formula, case, theory, remark, result
4H-silicon carbide, "B–vacancy defect pair (BC–VC), most favourable atomic arrangement for each defect charge", r2SCAN, not checked against measurements, "V_rel (q = 0) 3.6 Å³; biaxial strain coefficient of the formation energy, (001) plane, tensile strain positive, charge state q = 0 -55 meV/%; strain derivative of the defect formation energy for uniaxial stress along [100] (tensile strain positive), charge state 0, minimum over defect orientations -60 meV/%; rate of change of the formation energy with uniaxial-stress tensile strain along [100], q = 0, highest value over orientations 49 meV/%"
Mo(110) (clean surface), "reaction MoOF4 → MoOF3* + F* at a full inhibitor layer of butanethiol (bound by BuSH → C4H9S* + ½ H2; 5.9 per nm²), 1.54 nm² of surface per supercell", r2SCAN+rVV10, "not checked against measurements; from a constrained structure, not a true saddle; the inhibitors move aside, over an unknown barrier; the top may be a constrained point on the way into the layer", "transition-state level, with the zero of energy at the separated reactants 0.13 eV"